Calculated properties

formula & symmetry & case & method & remark & result \\
\hline
gas-phase dissociative ionization e⁻ + GaCl2(NEtMe) → GaCl2⁺ + NEtMe + 2 e⁻ & - & - & CCSD(T)//ωB97X-D3(BJ) & not checked against measurements & thermochemical threshold energy at 0 K 11.44 eV \\
the aqueous cleavage of the Si-Si bond of SiF-Si at a corner of a ten-atom cage cut from silicon and capped with H, as on a (111) face (a cluster model of silicon) by HF with H3O⁺ & - & 3 further explicit waters, etchant at 1 mol/L, its parts already together, associative path & r2SCAN-D4/SMD//B3LYP-D4 & this method missed its lab check & Gibbs energy of the reactant complex relative to the separated reactants (25 °C) 32.5 kJ/mol; Gibbs energy of the first transition state relative to the separated reactants (Si-F forms and H transfer, 25 °C) 83.9 kJ/mol; Gibbs energy of the intermediate relative to the separated reactants (adduct, 25 °C) 80.6 kJ/mol; Gibbs energy of the second transition state relative to the separated reactants (Si-Si breaks and H transfer, 25 °C) 127.4 kJ/mol; Gibbs energy of the product complex relative to the separated reactants (25 °C) -42.5 kJ/mol \\
C diffusion along the Σ7 (321)[-111] symmetric tilt grain boundary in fcc Cu & - & - & RPBE & the same calculation in r2SCAN missed its lab check & segregation energy from its most stable site in bulk Cu (negative if bound) -0.46 eV \\
hexagonal lanthanum(III) oxide & P$\bar{3}$m1, no. 164 & silicon substitutional on lanthanum adjacent to a missing oxygen atom ($\mathrm{Si_{La}}$–$\mathrm{v_{O}}$), charge +3, on the O site with 6 La at 2.73 Å and the O site with 4 La at 2.37 to 2.45 Å, atom: Si with 4 O at 1.66 to 1.68 Å, part of the defect & PBEsol ΔSCF on r2SCAN geometries & such values missed their lab check; the frozen core may make Si's shifts 10 to 20% too large & core-level Si 2p binding-energy shift (relative to Si on La's site at charge +1) 0.16 eV \\
HF-induced rupture of the Zn–O bond of Zn(OH)(H$_2$O)$_2$–OGa(OH)$_2$(H$_2$O) in aqueous medium (cluster representing an oxide of In, Ga, Zn or Sn, like IGZO or ITO) & - & plus 3 explicit H2O, etchant conc. 1 M, route beginning with attachment of the incoming group to the metal & r2SCAN-D4/SMD//B3LYP-D4 & this method missed its lab check; includes the metal's uptake of water; the metal may hold too few waters; forms with a further bridge, which can be much lower, were left out & Gibbs energy of the reactant complex relative to the separated reactants (25 °C) -46.4 kJ/mol; Gibbs energy of the first transition state relative to the separated reactants (Zn-F forms, 25 °C) -24.8 kJ/mol; Gibbs energy of the intermediate relative to the separated reactants (with the bond whole and a new group other than water on the metal, 25 °C) -42.0 kJ/mol; Gibbs energy of the second transition state relative to the separated reactants (Zn-O breaks, 25 °C) -14.8 kJ/mol \\
neutral Si–Ge bond hydrolysis in Si(GeH$_3$)(OH)$_2$–GeH$_3$ (SiGe cluster model) in water & - & 2 additional explicit water molecules, pure water, associative mechanism & ωB97M-V/SMD//B3LYP-D4 & this method missed its lab check; ωB97M-V's barriers for Ge and SiGe are far above those from measured etch rates & Gibbs energy barrier at 25 °C (largest rise from the reactants or any minimum reached first) 79.5 kJ/mol; log10 of the Eyring rate per bond in s⁻¹ (25 °C, in pure water) -1.1 \\
polar o-Hf$_{0.5}$Zr$_{0.5}$O$_2$ with 6.25% of the cations replaced by Ho and 1.56% of the O sites left vacant as compensation & - & zero pressure, single Hf$_{15}$Zr$_{15}$Ho$_2$O$_{63}$ SQS realization, uniform (no nucleation or domain walls) switching via Pbcm with through-plane O displacement past the cations & HSE06 on r2SCAN+rVV10 geometries & not checked against measurements & switching barrier 176.1 meV per formula unit \\
second intermediate of the Si(NH$_2$)$_3$–NH$_2$ cluster (modelling silicon nitride) during aqueous cleavage of its Si–N bond by F⁻ & - & 1 further explicit water, etchant at 1 mol/L, associative path; at this point: adduct & B3LYP-D4/C-PCM & - & Si-N distance (bond to the leaving group) 1.982 Å; Si-F distance (new bond) 1.740 Å; angle between the new bond and the bond to the leaving group 180 degrees \\
In-Ga-O in the amorphous phase (In:Ga at. ratio 1:1) & - & H atom (neighbours Ga at 1.57 Å (which has 3 O); nearest O at 2.61 and 2.74 Å) at an O vacancy holding one H (charge 0; as H on metal; the missing O was bonded to 3 In and 1 Ga; nearest metals Ga at 2.1 Å, In at 2.5 Å, In at 2.7 Å, In at 3.2 Å and In at 3.2 Å) & LAK on r2SCAN geometries & not checked against measurements; a learned potential made the glass; this form is never the stable one in HSE06 & isotropic ¹H hyperfine coupling 26.5 MHz; principal ¹H hyperfine value (smallest in size) 23.0 MHz; principal ¹H hyperfine value (middle in size) 23.1 MHz; principal ¹H hyperfine value (largest in size) 33.4 MHz \\
gallium(III) nitride & - & manganese substitutional on gallium adjacent to a zinc substitutional on gallium ($\mathrm{Mn_{Ga}}$–$\mathrm{Zn_{Ga}}$), charge +1, spin 1, about Cs symmetry, nucleus: Ga with 4 N at 1.92 to 2.03 Å, 3.2 Å from the atom with the most spin, mean of 2 alike & PBEsol on HSE06 geometries & the isotropic part lacks core polarization & isotropic ⁶⁹Ga hyperfine coupling a 26.5 MHz; axial ⁶⁹Ga hyperfine coupling b (A∥ = a + 2b) 2.54 MHz \\
single W atom adsorbed on a pseudomorphic Ag bilayer on Ru(0001) & - & - & GGA-PBEsol & not checked against measurements; the adatom is metastable, as it's lower once it enters or rearranges the surface; it may sink or react before it hops; the adatom is partly embedded, or the surface buckles under it; probably depends on the cell's size; the added element's arrangement is assumed & barrier for exchange with a surface atom 0.599 eV \\
dissociation step Si$_2$H$_6$(ad) → 2 SiH$_3$(ad) on the HfSi(210) slab terminated by Si atoms (lattice constants b < c < a) & - & - & RPBE//rev-vdW-DF2 & an adsorbate has partly split & activation barrier from the adsorbed reactant 0.60 eV \\
hydroxylated α-Al$_2$O$_3$(0001) with a bridging OH density of 15.3 nm⁻² & - & band of the Ru-C stretch of C bonded to three C and Ru (mixed with the antisymmetric Ru-C stretch of CH bonded to two C and Ru; one mode per cell) at the reacting site after the step O-H* + Ru(EtCp)2 → O-Ru(EtCp)* + EtCpH, A$_{cell}$ = 1.4 nm² & GGA-PBEsol & such values missed their lab check in r2SCAN+rVV10; the product may have lower forms & harmonic wavenumber 448 cm-1 \\
bare W(110) slab & - & C atom (bonded to 2 H, O and C; one of 4 alike) of intact adsorbed Si(OEt)4, coverage 0.88 × 10¹⁴ cm⁻² & PBEsol ΔSCF on r2SCAN+rVV10 geometries & not checked against measurements; partly dissociated, with a bond stretched by over 18%; at best metastable, as a reacted form is lower & core-level C 1s binding-energy shift (relative to C bonded to 2 H, O and C in gaseous Si(OEt)4, after adding the adsorbate-free surface's work function) -0.59 eV \\
amorphous In-Ga oxide (In:Ga = 2:1) & - & In atom (bonded to 6 O; 2.96 Å from the defect) at an O vacancy holding two H (charge 0; as two H on metals; the missing O was bonded to 1 In and 2 Ga; nearest metals Ga at 1.9 Å, Ga at 2.0 Å, In at 2.5 Å, In at 3.1 Å and In at 3.3 Å) & LAK on r2SCAN geometries & such values missed their lab check, which had only other elements; a learned potential made the glass & quadrupole coupling C_Q of ¹¹⁵In 186 MHz \\
α-cristobalite SiO2(101) with 4.9 single silanols per nm² & - & band of the bend of OH bonded to Si (mixed with the Si-O stretch of OH bonded to Si; motion of the slab's own bonds; the 3rd highest in wavenumber of 3 such; 3 modes per cell) at the reacting site after the step O-H* + RuCpEt(CO)2 → O-Ru(C5H5)(CO)2* + C2H6, 1.6 nm² cell & r2SCAN+rVV10 & the product may have lower forms & share of the named motion in the band 48 % \\
BF$_3$ adsorbed on single-layer WSe$_2$ without a substrate & - & intact molecule, surface coverage 0.66 nm^-2 & HSE06-D3//r2SCAN+rVV10 & not checked against measurements & adsorption energy (negative if bound) -0.27 eV \\
aqueous cleavage of the Si-O bond of Si(OH)3-OB(OH)3⁻ (a cluster model of borosilicate glass) by water (helped by NH3) & - & explicit solvation by 3 further H2O, 1 mol dm⁻³ etchant, by an associative mechanism & PBE0-D3(BJ)/SMD//B3LYP-D4 & this method missed its lab check; the change with temperature is unreliable & log10 of the Eyring rate per bond in s⁻¹ (80 °C, 1 mol/L of etchant) 1.5 \\
Pca21 ZrO$_2$ with Se replacing 1.56% of the anions & - & fully relaxed Zr$_{32}$O$_{63}$Se supercell & HSE06 on r2SCAN+rVV10 geometries & not checked against measurements & computed band gap (counting any defect levels) 4.09 eV \\
zinc-blende GaSb & F-43m & Pb on Ga's site & DD-RSH-CAM & an unsure finite-size correction; spin-orbit coupling matters here, and is left out; a charge may not be stable; this method missed its lab check & transition level above valence band (+1/0) 0.85 eV; transition level below conduction band (+1/0) 0.16 eV; transition level above valence band (0/-1) 0.88 eV; transition level below conduction band (0/-1) 0.13 eV \\
bare Co(0001) slab & - & C atom (bonded to 3 H and C; 3.8 Å above the adsorbate-free surface's top heavy atom) of intact adsorbed AlEt3, coverage 1.19 × 10¹⁴ cm⁻² & RPBE ΔSCF on r2SCAN+rVV10 geometries & not checked against measurements; partly dissociated, with a bond stretched by over 18%; at best metastable, as a reacted form is lower; the hole is probably overscreened in this small cell & core-level C 1s binding-energy shift (relative to C bonded to 3 H and C in gaseous AlEt3, after adding the adsorbate-free surface's work function) -1.03 eV \\
RhCl(PF3)2(a) → Rh(PF3)2(a) + Cl(a) on the Rh(211) surface with a preadsorbed oxygen density of 7.9 atoms/nm² & - & 1.78 nm² cell & r2SCAN+rVV10//rev-vdW-DF2 & the same calculation in rev-vdW-DF2 missed its lab check on clean surfaces' barriers; the barrier may be far too high, as the path may not begin at the reactant's lowest pose; the saddle has no imaginary mode on a rigid slab; the layer rearranges into a higher form than its reference, and a lower one may exist; the slab's lower magnetic state isn't used & energy of the transition state relative to the gas-phase reactant -2.62 eV \\
CdTe (F-43m) with Li replacing 3.12% of the Cd atoms (4.5×10²⁰ cm⁻³) & - & periodic doping, neutral charge state, lattice vectors held at pristine r2SCAN+rVV10 values, SOC off & r2SCAN meta-GGA & not checked against measurements & shift of the valence band edge on doping (aligned at the host's cores) 0.027 eV; spectral weight kept by the valence band edge 99 %; share of the valence band edge on Li 0.2 %; shift of the conduction band edge on doping (aligned at the host's cores) 0.091 eV; spectral weight kept by the conduction band edge 97 %; share of the conduction band edge on Li 0.3 % \\
Zr silicate Zr-O scission by HF with H$_3$O⁺ (aqueous, cluster model Zr(OSiH$_3$)$_2$(OH)-OSiH$_3$) & - & microsolvated by 3 additional H2O, c(preassociated etchant) = 1 mol/L, entering ligand first adds to the metal center & B3LYP-D4/C-PCM & this method missed its lab check; the metal has fewer neighbors than in many solids, so may react far more easily than its film; the metal may hold too few waters; ωB97M-V's barriers on metals are below measured ones; forms with a further bridge, which can be much lower, were left out & Gibbs energy rise at 25 °C (between the two points that set ωB97M-V's barrier) 55.7 kJ/mol \\